Calculated properties

Cd2 Hg1 Mg2 Se5 (No. 156), biaxially strained by +3% in the (11-20) plane, cell otherwise fixed by DFT-PBE → mean nearest-neighbor separation 2.694 Å, minimum first-shell distance around Se 2.656 Å, maximum distance from Se to its first-shell neighbors 2.775 Å
Se4 Sn1 Zr1, freestanding sheet by DFT-PBEsol → mean nearest-neighbor separation 2.685 Å, vertical distance between the top and bottom atoms 3.198 Å, cell length a 3.716 Å, b lattice parameter 6.686 Å, average Sn-site bond length (6 nearest neighbors) 2.723 Å